{"formula": "lone Sb ad-atom on W(211)", "xc": "DFT (PBEsol)", "distance to the closest W atom at the transition state for the easiest surface hop [Å]": 2.79, "transition-state height above the clean surface's topmost atom, for the lowest-barrier hop [Å]": 1.59, "Bader charge at the transition state of the lowest-barrier hop [e]": -0.28, "abs(ms) of the adatom from Hirshfeld partitioning, saddle point of the lowest-barrier hop [μ_B]": 0.00}
{"formula": "N monomer on monolayer WS2", "xc": "r2SCAN+rVV10", "remark": "the adatom is metastable, as it's lower once it enters or rearranges the surface", "nearest-neighbor W distance at the lowest-energy site [Å]": 1.96, "adsorption height at the most stable site, measured from the clean surface's topmost atom [Å]": -1.57, "q_Bader at the most stable adsorption site [e]": -1.09, "absolute Hirshfeld spin moment of the adatom at its most stable site [μ_B]": 0.51}
{"formula": "a single Cr adatom on bare tetragonal W2N(001), of the β-Mo2N type", "xc": "rev-vdW-DF2", "remark": "the adatom is metastable, as it's lower once it enters or rearranges the surface; the surface is metastable, as it has a lower form", "nearest-neighbor W distance at the lowest-energy site [Å]": 2.73, "adsorption height at the most stable site, measured from the clean surface's topmost atom [Å]": 1.52, "q_Bader at the most stable adsorption site [e]": 0.23, "absolute Hirshfeld spin moment of the adatom at its most stable site [μ_B]": 3.79}